First-principles data

SCAN+rVV10 gives PbSn<sub>2</sub>Se<sub>2</sub>Te (P3m1) a formation energy from the elements of -0.37 eV per atom.

rMS-RPBEl gives NbIr<sub>2</sub>Co (Ama2) (remark: doubtful: it includes the strain energy of another functional's geometry) a formation energy from the elements of -0.48 eV per atom.

HSE gives Ba<sub>2</sub>SiOSe<sub>3</sub> (P2<sub>1</sub>/m) a formation energy from the elements of -1.95 eV per atom.

MACE-MPA-0 (machine-learned potential) predicts that Fe<sub>7</sub>Pb (I4/mmm) has a formation energy from the elements of 0.23 eV per atom.